{"formula": "Y2NiGe2", "sg": "C2/m", "xc": "r2SCAN", "ΔH_f [eV/atom]": -0.89}